Computed values

With optB88-vdW//rev-vdW-DF2, we obtain for CH₃O adsorbed on the Mo(110) surface precovered with 1.7 × 10^14 C₆H₆/cm² (in-plane cell area 1.75 nm²) (remark: the same calculation in rev-vdW-DF2 missed its lab check on clean surfaces; the clean surface's cell may differ in width) a coverage-induced change in adsorption energy from the clean surface (positive if weaker) of 0.12 eV.
Calculations on N₂H₄ on Cp-precovered Ir(111) (1.9 Cp/nm²) (in-plane cell area 1.61 nm²) with r2SCAN+rVV10//rev-vdW-DF2 (remark: the same calculation in rev-vdW-DF2 missed its lab check on clean surfaces; the layer has a lower arrangement that the search missed; the clean surface's cell may differ in width) yield a coverage-induced change in adsorption energy from the clean surface (positive if weaker) of 0.40 eV.
With rev-vdW-DF2, we obtain for COOH(ads) on Ru(0001) at a preadsorbed 1,5-COD coverage of 1.3 nm⁻² (1.59 nm² cell, cod: 1,5-cyclooctadiene) (remark: this method missed its lab check on clean surfaces; the clean surface's cell may differ in width) a coverage-induced change in adsorption energy from the clean surface (positive if weaker) of -0.13 eV.